{"formula": "cubic boron nitride (110) surface", "case": "3.8 Å thick film", "xc": "MACE-MPA-0 (machine-learned potential)", "surface energy [J/m2]": 2.44}
{"formula": "D024 TiPd3 (0001) surface", "sg": "P63/mmc", "case": "4.5 Å thick film", "xc": "MEAM (force field)", "surface energy [J/m2]": 2.02}
{"formula": "orthorhombic PtPd3Ni2Si3 (010) surface", "sg": "Amm2", "case": "21.1 Å thick film", "xc": "r2SCAN meta-GGA", "remark": "doubtful: it includes the strain energy of another functional's geometry", "surface energy [J/m2]": 1.99}
{"formula": "tetragonal dimanganese arsenide (001) surface", "case": "6.3 Å thick film", "xc": "SevenNet-l3i5 (machine-learned potential)", "surface energy [J/m2]": 0.97}
{"formula": "hexagonal ordered Si0.5Sn0.5 (11-20) surface", "sg": "P63/mmc", "case": "5.7 Å thick film", "xc": "DFT (PBEsol)", "surface energy [J/m2]": 0.71}
{"formula": "ThCr2Si2-type LaPd2As2 (100) surface", "case": "8.7 Å thick film", "xc": "WC", "remark": "doubtful: it includes the strain energy of another functional's geometry", "surface energy [J/m2]": 1.26}
{"formula": "Cd5S4Se", "sg": "R3m", "case": "(11-20) surface, 4.2 Å film", "xc": "r2SCAN meta-GGA", "remark": "doubtful: it includes the strain energy of another functional's geometry", "surface energy [J/m2]": 0.37}
{"formula": "monoclinic Ru2Ni2Cu (001) surface", "sg": "C2/m", "case": "10.8 Å thick film", "xc": "DFT (PBE)", "remark": "doubtful: it includes the strain energy of another functional's geometry", "surface energy [J/m2]": 3.05}
{"formula": "β-trisilicon tetranitride (0001) surface", "case": "7.3 Å thick film", "xc": "vdW-DF-C09", "remark": "doubtful: it includes the strain energy of another functional's geometry", "surface energy [J/m2]": 3.22, "experimental value": "Si3N4 (phase not stated): mean surface energy 1.8 J/m² (clean powder surface)"}
{"formula": "monoclinic ordered Mg0.8Zn0.2O (110) surface", "sg": "C2/m", "case": "5.6 Å thick film", "xc": "DFT (PBE)", "remark": "doubtful: it includes the strain energy of another functional's geometry", "surface energy [J/m2]": 2.33}
{"formula": "costibite cobalt sulfoantimonide (100) surface", "sg": "Pmn21", "case": "8.9 Å thick film", "xc": "r2SCAN meta-GGA", "remark": "doubtful: it includes the strain energy of another functional's geometry", "surface energy [J/m2]": 1.26}
{"formula": "tetragonal Ti4NbRu5 (101) surface", "sg": "P4/m", "case": "8.4 Å thick film", "xc": "r2SCAN+rVV10", "remark": "doubtful: it includes the strain energy of another functional's geometry", "surface energy [J/m2]": 3.29}
{"formula": "tetragonal YSc2In2N5 (110) surface", "sg": "I4mm", "case": "4.7 Å thick film", "xc": "PET-OMat-S (machine-learned potential)", "surface energy [J/m2]": 0.80}
{"formula": "monoclinic Ga2Al2SiO8 (001) surface", "sg": "C2/m", "case": "14.9 Å thick film", "xc": "DFT (PBEsol)", "surface energy [J/m2]": 1.59}
{"formula": "monoclinic ZrGeSi (001) surface", "sg": "C2/c", "case": "11.3 Å thick film", "xc": "DFT (PBE)", "remark": "doubtful: it includes the strain energy of another functional's geometry", "surface energy [J/m2]": 1.50}
{"formula": "beta-Ag2Te", "sg": "P21/c", "case": "(001) surface, 15.2 Å film", "xc": "PET-MAD-S 1.6 (machine-learned potential)", "surface energy [J/m2]": 0.40}
{"formula": "trigonal Mg2ZnO3 (10-10) surface", "sg": "P-3m1", "case": "10.4 Å thick film", "xc": "PBE+D3(BJ)", "remark": "doubtful: it includes the strain energy of another functional's geometry", "surface energy [J/m2]": 3.06}
{"formula": "wurtzite aluminium antimonide (10-10) surface", "case": "3.8 Å thick film", "xc": "SCAN", "remark": "doubtful: it includes the strain energy of another functional's geometry", "surface energy [J/m2]": 0.52}
{"formula": "HfTiGe2Si2", "sg": "C2", "case": "(100) surface, 8.8 Å film", "xc": "RPBE", "remark": "doubtful: it includes the strain energy of another functional's geometry", "surface energy [J/m2]": 1.37}
{"formula": "CsCl-type SiRu (110) surface", "case": "8.2 Å thick film", "xc": "RPBE", "remark": "doubtful: it includes the strain energy of another functional's geometry", "surface energy [J/m2]": 1.35}
{"formula": "rutile tin(IV) oxide (100) surface", "sg": "P42/mnm", "case": "12.1 Å thick film", "xc": "rigid-ion Morse (force field)", "surface energy [J/m2]": 2.20}
{"formula": "tetragonal zirconium(IV) oxide (ZrO2)", "sg": "P42/nmc", "case": "(100) facet, 9.0 Å thick film", "xc": "SevenNet-l3i5+D3(BJ) (machine-learned potential)", "surface energy [J/m2]": 1.68, "experimental value": "ZrO2 (tetragonal, P42/nmc): mean surface energy 0.9 J/m² (powder, nanostructure, surface enthalpy, nanocrystalline, area from XRD crystallite size, oxide melt solution calorimetry)"}
{"formula": "Al4P3As", "sg": "Cm", "case": "(010) surface, 9.8 Å film", "xc": "DFT (PBEsol)", "surface energy [J/m2]": 0.94}
{"formula": "L10 PdNi (110) surface", "case": "5.6 Å thick film", "xc": "MACE-MPA-0 (machine-learned potential)", "surface energy [J/m2]": 1.80}
{"formula": "wolframite-type manganese tungsten oxide (001) surface", "case": "5.0 Å thick film", "xc": "PET-OMat-S (machine-learned potential)", "surface energy [J/m2]": 0.86}
{"formula": "monoclinic Na2CoGaO4 (010) surface", "sg": "C2/m", "case": "7.3 Å thick film", "xc": "r2SCAN+rVV10", "surface energy [J/m2]": 1.94}
{"formula": "rhombohedral CoPd (10-10) surface", "sg": "R-3m", "case": "6.1 Å thick film", "xc": "DFT (PBEsol)", "surface energy [J/m2]": 2.02}
{"formula": "wurtzite cadmium monosulfide (10-10) surface", "sg": "P63mc", "case": "14.3 Å thick film", "xc": "SevenNet-l3i5 (machine-learned potential)", "surface energy [J/m2]": 0.31}
{"formula": "tetragonal ordered Hf0.5Ti0.5O2 (100) surface", "sg": "P-421m", "case": "4.8 Å thick film", "xc": "MACE-MPA-0 (machine-learned potential)", "surface energy [J/m2]": 0.79}
{"formula": "orthorhombic MnFe2Co2 (010) surface", "sg": "Imm2", "case": "5.2 Å thick film", "xc": "DFT (PBEsol)", "remark": "doubtful", "surface energy [J/m2]": 3.26}
{"formula": "orthorhombic PdNiGe2 (010) surface", "sg": "Pmc21", "case": "11.9 Å thick film", "xc": "PET-OMat-S (machine-learned potential)", "surface energy [J/m2]": 1.25}
{"formula": "zinc-blende InAs", "sg": "F-43m", "case": "(110) surface, 17.2 Å film", "xc": "DFT (PBEsol)", "surface energy [J/m2]": 0.54, "experimental value": "surface energy 0.43 J/m² (single crystal, (110) face, indentation)"}